Simulation summary

crystal; system; method; remark; principal ¹⁷O hyperfine value (smallest in size) [MHz]; principal ¹⁷O hyperfine value (middle in size) [MHz]; principal ¹⁷O hyperfine value (largest in size) [MHz]; core-polarization part of the isotropic ¹⁷O hyperfine coupling [MHz]
sapphire (Al2O3); aluminum vacancy, charge 0, spin 3/2, about C3 symmetry, nucleus: O with 3 Al at 1.87 to 1.94 Å, with the most spin, mean of 3 alike; HSE; the ground state is unsure; 24.3; 24.4; -97.3; 33.9
low quartz (SiO2); nitrogen incorporated on the oxygen sublattice paired with copper in an interstitial position, charge +2, spin 1, about C1 symmetry, nucleus: O with 2 Si at 1.63 to 1.67 Å, 3.46 Å from the atom with the most spin; HSE; -; -6.98; -7.08; -13.8; 1.48
m-HfO2; arsenic incorporated on the hafnium sublattice, charge -2, spin 1/2, about C1 symmetry, nucleus: O with 3 Hf at 2.04 to 2.14 Å, 2.86 Å from the atom with the most spin; HSE; this charge is never the stable one; -12.0; -12.1; -16.3; 0.76
ZnO; tin incorporated on the zinc sublattice paired with the zinc vacancy, charge +1, spin 1/2, about C1 symmetry, nucleus: O with 3 Zn at 2.00 to 2.01 Å, with the most spin; HSE; -; 71.6; 71.6; -307; 109
anatase TiO2; copper incorporated on the titanium sublattice, charge +2, spin 5/2, about Cs symmetry, nucleus: O with 3 Ti at 1.91 to 2.01 Å, 3.78 Å from the atom with the most spin, mean of 2 alike; HSE; a lower, rearranged state exists; -0.31; -0.46; -4.78; 1.20